Computed values

1. T2-Al2C2Mg: G₀W₀@r2SCAN, before the exciton theoretical QP gap E_g (G₀W₀, no e–h interaction) 2.79 eV
2. Al10MgO16 in R3m: G₀W₀@r2SCAN, before the exciton theoretical QP gap E_g (G₀W₀, no e–h interaction) 8.17 eV
3. monoclinic wolframite scandium niobate: G₀W₀@r2SCAN, before the exciton theoretical QP gap E_g (G₀W₀, no e–h interaction) 5.48 eV
4. Al2S2Se2Zn in Imma: G₀W₀@r2SCAN, before the exciton theoretical QP gap E_g (G₀W₀, no e–h interaction) 3.07 eV